DFT results

| Crystal | Case | Theory | Remark | Result |
|---|---|---|---|---|
| amorphous multicomponent oxide with In, Ga and Zn cations in a mole ratio of 10:1:1 | O atom (bonded to 3 In and 1 Zn at 2.12 to 2.18 Å), quenched structure 7, no defects | r2SCAN | such values missed their lab check; a learned potential made the glass | quadrupole coupling C_Q of ¹⁷O 2.52 MHz; field-gradient asymmetry η 0.14 |
| a-In-Zn-O (cation ratio In:Zn = 1:1) | O atom (bonded to 1 In and 2 Zn at 1.90 to 2.13 Å), quenched structure 6, no defects | r2SCAN | such values missed their lab check; a learned potential made the glass | quadrupole coupling C_Q of ¹⁷O 1.95 MHz; field-gradient asymmetry η 0.48 |
| amorphous multicomponent oxide with In, Ga and Zn cations in a mole ratio of 2:1:2 | O atom (bonded to 2 In, 1 Ga and 1 Zn; 3.23 Å from the defect) at interstitial H (charge +1; as a hydroxyl; nearest metals Zn at 2.5 Å, Zn at 2.6 Å, In at 2.8 Å, In at 2.8 Å and In at 3.2 Å) | r2SCAN | such values missed their lab check; a learned potential made the glass; includes a lasting rearrangement of the glass | quadrupole coupling C_Q of ¹⁷O -3.39 MHz; field-gradient asymmetry η 0.43 |
| amorphous In-Ga-Zn oxide (In:Ga:Zn = 3:1:1) | O atom (bonded to 2 In and 1 Zn; 2.91 Å from the defect) at an O vacancy (charge +2; the missing O was bonded to 3 In and 1 Zn; nearest metals In at 2.2 Å, In at 2.4 Å, Zn at 2.7 Å, In at 2.7 Å and Zn at 2.9 Å) | LAK on r²SCAN geometries | such values missed their lab check; a learned potential made the glass | quadrupole coupling C_Q of ¹⁷O 5.14 MHz |
| amorphous multicomponent oxide with In, Ga and Zn cations in a mole ratio of 3:2:1 | O atom (bonded to 2 In and 2 Ga at 1.84 to 2.51 Å), quenched structure 4, no defects | HSE06 on r²SCAN geometries | such values missed their lab check; a learned potential made the glass; the sign means little, as η is near 1 | quadrupole coupling C_Q of ¹⁷O -3.36 MHz |
| amorphous In-Zn oxide (In:Zn = 2:1) | O atom (bonded to 3 In and 1 Zn at 2.11 to 2.17 Å), defect-free, quenched sample 7 | r2SCAN | such values missed their lab check; a learned potential made the glass | quadrupole coupling C_Q of ¹⁷O 2.23 MHz; field-gradient asymmetry η 0.44 |
| a-Ga-Zn-O (cation ratio Ga:Zn = 1:2) | O atom (bonded to 2 Ga and 1 Zn; 2.29 Å from the defect) at an O vacancy (charge +2; the missing O was bonded to 3 Zn; nearest metals Zn at 1.8 Å, Zn at 1.9 Å, Ga at 3.0 Å, Ga at 3.1 Å and Ga at 3.2 Å) | r2SCAN | such values missed their lab check; a learned potential made the glass; includes a lasting rearrangement of the glass | quadrupole coupling C_Q of ¹⁷O 4.83 MHz; field-gradient asymmetry η 0.22 |
| amorphous In-Ga oxide (In:Ga = 3:1) | O atom (bonded to 3 In; 1.93 Å from the defect) at interstitial H (charge +1; as a hydroxyl; nearest metals Ga at 2.4 Å, In at 2.6 Å, In at 2.7 Å, In at 2.8 Å and In at 3.1 Å) | HSE06 on r²SCAN geometries | such values missed their lab check; a learned potential made the glass | quadrupole coupling C_Q of ¹⁷O 4.29 MHz |
| a-Ga-Zn-O (cation ratio Ga:Zn = 1:1) | O atom (bonded to 1 Ga and 2 Zn; 2.60 Å from the defect) at interstitial H (charge -1; as H on metal; nearest metals Zn at 1.6 Å, Zn at 2.0 Å, Zn at 3.2 Å, Ga at 3.2 Å and Zn at 3.5 Å) | LAK on r²SCAN geometries | such values missed their lab check; a learned potential made the glass; usually not the lowest form at this charge | quadrupole coupling C_Q of ¹⁷O 4.96 MHz |
| a-In-Zn-O (cation ratio In:Zn = 1:3) | O atom (bonded to 3 In and 1 Zn; 3.11 Å from the defect) at an O vacancy (charge +2; the missing O was bonded to 1 In and 3 Zn; nearest metals Zn at 2.1 Å, Zn at 2.1 Å, In at 2.5 Å, Zn at 2.8 Å and In at 3.3 Å) | r2SCAN | such values missed their lab check; a learned potential made the glass | quadrupole coupling C_Q of ¹⁷O 2.47 MHz; field-gradient asymmetry η 0.59 |
| amorphous In-Ga-Zn oxide (In:Ga:Zn = 4:2:3) | O atom (bonded to 1 In, 2 Ga and 1 Zn; 2.67 Å from the defect) at an O vacancy (charge 0; the missing O was bonded to 1 In, 1 Ga and 2 Zn; nearest metals Ga at 1.5 Å, Zn at 1.7 Å, Zn at 2.1 Å, In at 2.4 Å and Zn at 3.4 Å) | r2SCAN | such values missed their lab check; a learned potential made the glass; the sign means little, as η is near 1 | quadrupole coupling C_Q of ¹⁷O 4.05 MHz; field-gradient asymmetry η 0.94 |
| a-In-Zn-O (cation ratio In:Zn = 1:5) | O atom (bonded to 4 Zn; 3.85 Å from the defect) at interstitial H (charge -1; as a hydroxyl; nearest metals Zn at 2.3 Å, Zn at 2.5 Å, Zn at 2.5 Å, Zn at 2.5 Å and In at 2.8 Å) | LAK on r²SCAN geometries | such values missed their lab check; a learned potential made the glass; it may ionize in a larger cell; metals trap two of the electrons, and in HSE06 such forms are almost never as stable as charge +1; includes a lasting rearrangement of the glass | quadrupole coupling C_Q of ¹⁷O -2.75 MHz |
| amorphous In-Ga oxide (In:Ga = 1:5) | O atom (bonded to 1 In and 2 Ga at 1.82 to 2.13 Å), defect-free, quenched sample 4 | r2SCAN | such values missed their lab check; a learned potential made the glass | quadrupole coupling C_Q of ¹⁷O 4.99 MHz; field-gradient asymmetry η 0.84 |
| a-In-Zn-O (cation ratio In:Zn = 5:1) | O atom (bonded to 4 In at 2.11 to 2.49 Å) (the higher in coupling of 2 such), quenched structure 5, no defects | r2SCAN | such values missed their lab check; a learned potential made the glass | quadrupole coupling C_Q of ¹⁷O 2.96 MHz; field-gradient asymmetry η 0.30 |
| a-In-Ga-O (cation ratio In:Ga = 2:1) | O atom (of a hydroxyl; neighbours Ga at 1.93 Å (which has 5 O), In at 2.34 Å (6 O), In at 2.40 Å (5 O); H at 0.984 Å; 0.98 Å from the defect) at interstitial H (charge -1; as a hydroxyl; nearest metals Ga at 2.4 Å, In at 2.5 Å, In at 2.7 Å, In at 2.9 Å and In at 3.0 Å) | LAK on r²SCAN geometries | such values missed their lab check; a learned potential made the glass; the structure isn't a minimum in HSE06; it may ionize in a larger cell; metals trap two of the electrons, and in HSE06 such forms are almost never as stable as charge +1 | quadrupole coupling C_Q of ¹⁷O -5.93 MHz; field-gradient asymmetry η 0.63 |
| amorphous multicomponent oxide with In, Ga and Zn cations in a mole ratio of 5:1:3 | O atom (bonded to 3 In and 1 Zn at 2.00 to 2.32 Å), quenched structure 6, no defects | HSE06 on r²SCAN geometries | such values missed their lab check; a learned potential made the glass | quadrupole coupling C_Q of ¹⁷O 2.05 MHz |